Computed values

BiI6K2Rb (R3), Cs incorporated on the K sublattice (Cs_K) (site 1 of 2), 1 in 8 by hybrid DFT (HSE06) => theoretical max. energy gap near E_F 3.781 eV, theoretical highest occupied to lowest unoccupied eigenvalue gap 3.781 eV
MnSbTi (Pnma), (001)-oriented surface, 11.7 Å film by DFT-PBEsol => surface energy 1.8 J m-2
BaInPd (P-62m), (10-10)-oriented surface, 20.1 Å film by HISS (remark: doubtful: it includes the strain energy of another functional's geometry) => surface energy 0.5 J m-2
Ag3Se3Sn (R-3), neutral Sn-on-Ag antisite (Sn_Ag), 28-atom cell, from the pure elements by vdW-DF (remark: doubtful: it includes the strain energy of another functional's geometry) => ΔE_f -0.1 eV
Sr2Ag2Ge, (010) film, about 12 Å thick (on the ordered crystal's own axes) by DFT (r2SCAN) => theoretical band gap E_g 0.0 eV
AsS6Sb3 (P21/m), two-dimensional crystal, 1 layer by DFT (LDA) (remark: doubtful: it includes the strain energy of another functional's geometry) => ΔE_f -0.2 eV/atom
ordered Si0.5Ge0.25Sn0.25 (Fmm2) by hybrid DFT (HSE06) => theoretical max. energy gap near E_F 0.331 eV, theoretical highest occupied to lowest unoccupied eigenvalue gap 0.331 eV
PtSe4Y5 (I4/mmm), (100)-oriented surface, 8.0 Å film by DFT-PBEsol => density of states within about 0.2 eV of the Fermi energy 0.666 states/eV per atom
C5Ta2Zr4 (C2/m), (110)-oriented surface, 9.3 Å film by r²SCAN+D3(BJ)-ATM => surface energy 3.0 J m-2
LaTi2Zn9 (R-3m) by DFT-PBEsol => second-order elastic constant C13 65.10 GPa, second-order elastic constant C33 170.4 GPa, second-order elastic constant C44 61.40 GPa, max. atomic spin moment m_s 0.850 Bohr magnetons, Poisson's ratio (Voigt–Reuss–Hill average) 0.260
Sc4C3 (I-43d), Bi substituting for Sc, 1 in 16 by DFT (r2SCAN) => substitution energy E_sub 4.4 eV
Al3GaN2P2 (Cm), (010)-oriented surface, 3.5 Å film by MS-PBEl => EA 2.9 eV
TaNb2WS8 (P-6m2) by OFR2 => density of states within about 0.4 eV of the Fermi energy 0.525 states/eV per atom
CsH4Pd2Rb3 (Amm2) by DFT (r2SCAN) => directionally averaged hole effective mass (harmonic mean) 2.284 m0, Hill-averaged shear modulus G_H 7.22 GPa, Young's modulus E in the Hill approximation 18.77 GPa, enthalpy of mixing ΔH_mix from the I4/mmm end members Cs2PdH2 and Rb2PdH2 5.515 meV per atom, Poisson's ratio (Voigt–Reuss–Hill average) 0.300, longitudinal wave speed c_L in a polycrystal 2.487 km s⁻¹
Ga8Ni6Zn (R-3), neutral Ga interstitial (Ga_i), 30-atom cell by DFT (LDA) => density of states within about 0.4 eV of the Fermi energy 0.286 states/eV per atom
GePdY2 (P21/m), (100)-oriented surface, 10.8 Å film by DFT (LDA) => density of states within about 0.2 eV of the Fermi energy 0.381 states/eV per atom
Mo3NbS4Se4 (Pmm2) by DFT (r2SCAN) => density of states within about 0.4 eV of the Fermi energy 0.317 states/eV per atom
Co2Cu4GeO10Si (Cm) by DFT (r2SCAN) => ΔE_f -1.4 eV/atom
FGeSr (R-3m) by PET-MAD-S 1.6 (machine-learned potential) => wavenumber of the lowest-lying optical phonon at the Brillouin zone centre (negative if imaginary) 89.65 cm⁻¹
Br2HLa (P63/mmc), two-dimensional crystal, 3 layers by DFT (LDA) => EA 3.5 eV
cinnabar-type mercury(II) selenide (P3221), Bi incorporated on the Hg sublattice (Bi_Hg), 1 in 12 by TASK => theoretical max. energy gap near E_F 0.818 eV, theoretical highest occupied to lowest unoccupied eigenvalue gap 0.000 eV; vs expt.: undoped HgSe (F-43m): band gap 0.0 eV (zero-gap material)
Cl6Cs2CuMn (I4/mmm), (100)-oriented surface, 10.8 Å film by DFT-PBEsol => total magnetic moment per atom 0.4 μB per atom
AuGaZn2 (P4/mmm), (110)-oriented surface, 7.4 Å film by DFT (r2SCAN) => theoretical band gap E_g 0.0 eV
CdTe3Zn2 (Cmc21) by DFT-PBEsol (remark: without LO-TO splitting) => highest phonon wavenumber at q = 0 (without LO–TO splitting) 183 cm⁻¹
Mg2SrZn2 (I4/mmm) by DFT-PBEsol => wavenumber of the lowest-lying optical phonon at the Brillouin zone centre (negative if imaginary) 98.51 cm⁻¹
scheelite-type calcium molybdenum oxide (I41/a), Zr incorporated on the Ca sublattice (Zr_Ca), 1 in 4 by PBEsol+DMFT => maximum dynamically screened moment of a d shell in the paramagnetic state 0.802 Bohr magnetons, max. instantaneous d moment 1.640 Bohr magnetons
MgScGa (P63/mmc) by MACE-MPA-0 (machine-learned potential) => second-order elastic constant C44 28.84 GPa, Poisson's ratio (Voigt–Reuss–Hill average) 0.273, longitudinal wave speed c_L in a polycrystal 5.217 km s⁻¹, transverse wave speed c_T in a polycrystalline solid 2.914 km s⁻¹, θ_D from elastic constants 360.8 K
triclinic bismuth orthoniobate, Sc incorporated on the Nb sublattice (Sc_Nb) (site 1 of 2), 1 in 4 by HSE03 => theoretical highest occupied to lowest unoccupied eigenvalue gap 1.685 eV
Ti6CoGa2 (P-62m), Mn substituting for Ti (14-fold site), 16.7% Mn by DFT (r2SCAN) (remark: doubtful: a missing or small moment may come from starting with too little spin, or none) => density of states within about 0.4 eV of the Fermi energy 0.897 states/eV per atom
Ge8Si3Sn3 (Cm), In incorporated on the Ge sublattice (In_Ge) (site 5 of 8), 1 in 16 by DFT (r2SCAN) => density of states within about 0.4 eV of the Fermi energy 0.136 states/eV per atom
Pd2V3 (I4/mmm), neutral O in an interstitial position (O_i), 25-atom cell, from the pure elements by OFR2 (remark: doubtful: it includes the strain energy of another functional's geometry) => ΔE_f -0.7 eV
Nb5WC3 (P3m1), neutral Nb-on-W antisite, 36-atom cell by DFT-PBEsol => density of states within about 0.4 eV of the Fermi energy 0.460 states/eV per atom